Compound	System	Functional	Remark	H binding energy relative to interstitial H 6.9 Å into a-InGaZn4O7, positive if bound, EF at the VBM of a-InGaZn4O7 [eV]	H binding energy relative to interstitial H 6.9 Å into a-InGaZn4O7, positive if bound, EF at midgap of a-InGaZn4O7 [eV]
C replacing O, plus added H, near the interface of an amorphous Al2O3 layer on amorphous InGaZn4O7	a-Al2O3 side of interface 1, d = 0.3 Å	r2SCAN	one site in one model; includes a wider rearrangement of the stack; its depth differs with its charge; the passivant doesn't stay bonded at the defect; a nearby site is lower; a lower state of another sort isn't counted; an unsure charge correction; not checked against measurements	-0.38	-0.38